First-principles data

We ran rev-vdW-DF2 on the (001) facet of strontium silver tantalum sulfide SrAgTaS4 [P2_1/m, No. 11] (7.7 Å film) and found that its ionisation energy is 5.75 eV. When a two-dimensional crystal of Mo3WSe4Te4 is calculated with r2SCAN (remark: doubtful), the ionisation energy is 5.67 eV. When the HgRbF2Br (110) surface [P2_1/m, No. 11] (11.7 Å film) is calculated with PBEsol, the ionisation energy is 6.80 eV. We ran PBEsol on a neutral missing Te atom (v_Te) (site 1 of 3) in a sheet of MoWSeTe3 (36-atom cell) (remark: doubtful) and found that its ionisation energy is 5.04 eV. When the ordered CdS0.4Te0.6 (100) surface [Imm2, No. 44] (6.6 Å film) is calculated with GAM, the ionisation energy is 5.46 eV. When the (110) facet of strontium tin oxide Sr2Sn3O8 [C2/m, No. 12] (16.7 Å film) is calculated with LDA, the ionisation energy is 5.43 eV. We ran HSE06 on the ordered Cd0.5Zn0.5S (110) surface [Pmn2_1, No. 31] (6.8 Å film) and found that its ionisation energy is 6.61 eV. When the (100) surface of Sr2OTe [Cmcm] (10.6 Å film) is calculated with HSE06, the ionisation energy is 3.94 eV. We ran HSE06 on the ordered Sn0.5Ge0.5O2 (001) surface [Pmmm, No. 47] (9.8 Å film) and found that its ionisation energy is 7.83 eV. When a (10-10) thin film of cadmium oxide (CdO) (about 13 Å thick) is calculated with HSEsol, the ionisation energy is 6.46 eV. When the (100) surface of La2PdO2 [I4/mmm] (7.9 Å film) is calculated with HSE06, the ionisation energy is 2.81 eV. We ran HSE12 on the MgH2OCl2 (001) surface [Pnma, No. 62] (5.6 Å film) and found that its ionisation energy is 7.08 eV. We ran r2SCAN on the HgCu2SiSSe3 (010) surface [Cm, No. 8] (4.0 Å film) and found that its ionisation energy is 5.78 eV. We ran r²SCAN+D3(BJ) on the (001) facet of molybdenum aluminum sulfide Mo4AlS8 [I-4m2, No. 119] (9.7 Å film) and found that its ionisation energy is 5.27 eV. We ran HSE06 on the (100) surface of H2InPO5 [P-1] (10.4 Å film) and found that its ionisation energy is 7.76 eV. We ran HISS on the (311) facet of radium fluoride (RaF2) [Fm-3m, No. 225] (9.5 Å film) and found that its ionisation energy is 7.96 eV.